First-principles data

Compound & Case & Functional & Remark & Result \\
\hline
substrate-free HfO$_2$ film with a thickness of 6 cation layers, cut parallel to the (100) plane of the polar Pca21 crystal & polar axis c, 1×2 cell, bare, doped with 1 N for O and 1 F for O per 51 Å² cell, dopants in the outermost cation layer & r²SCAN on r²SCAN+rVV10 geometries & the same calculation in r2SCAN+rVV10 missed its lab check; the doped film is only metastable with the dopants in the middle & segregation energy relative to the middle of the film (negative if favorable) -0.901 eV per N \\
amorphous In-Ga-Zn oxide (In:Ga:Zn = 1:3:6) & O atom (of those within 4 Å) whose 1s level changes most at an O vacancy (charge 0) & LAK on r²SCAN geometries & such values missed their lab check; a learned potential made the glass; some sites may ionize in a larger cell; some sites include a lasting rearrangement of the glass & ¹⁷O NMR quadrupolar coupling magnitude abs(C_Q), averaged over the 9 sites with 1 O–Ga and 3 O–Zn bonds each 2.79 MHz; size of the quadrupole coupling C_Q of ¹⁷O, mean over the 5 sites where it's bonded to 1 In, 1 Ga and 2 Zn 2.48 MHz; ¹⁷O NMR quadrupolar coupling magnitude abs(C_Q), averaged over the 3 sites with 1 O–In and 3 O–Zn bonds each 3.20 MHz \\